Simulation summary

compound	theory	remark	result
amorphous Si0.78Al0.22O0.548N0.895	r2SCAN with HSE06's shift	a learned potential made the glass	calculated band gap energy by the Tauc method 4.967 eV; refractive index (633 nm) 1.876
amorphous 51.5SnO2·17Ga2O3·31.6SiO2	r2SCAN with HSE06's shift	a learned potential made the glass	calculated band gap energy by the Tauc method 3.081 eV; refractive index (633 nm) 1.871
amorphous Ti59Ta41 oxide	r2SCAN with HSE06's shift	a learned potential made the glass	calculated band gap energy by the Tauc method 4.174 eV; refractive index (633 nm) 2.262
amorphous 77.3SiO2·22.7Al2O3	r2SCAN with HSE06's shift	a learned potential made the glass	calculated band gap energy by the Tauc method 6.474 eV; refractive index (633 nm) 1.513
amorphous La0.63Al0.19Hf0.09Y0.09O0.906N0.426	r2SCAN with HSE06's shift	a learned potential made the glass	calculated band gap energy by the Tauc method 3.308 eV; refractive index (633 nm) 2.235
amorphous Ge31As11Sb16Se42	r2SCAN with HSE06's shift	a learned potential made the glass; this method failed a lab check: Tauc gap, between like materials	calculated band gap energy by the Tauc method 0.579 eV
amorphous Ga21Ge34Se45	r2SCAN with HSE06's shift	a learned potential made the glass; this method failed a lab check: Tauc gap, between like materials	calculated band gap energy by the Tauc method 0.909 eV
amorphous 96.9SiO2·3.1Al2O3	r2SCAN with HSE06's shift	a learned potential made the glass	calculated band gap energy by the Tauc method 7.573 eV; refractive index (633 nm) 1.469
amorphous As37Se63	r2SCAN with HSE06's shift	a learned potential made the glass; this method failed a lab check: Tauc gap, between like materials	calculated band gap energy by the Tauc method 1.567 eV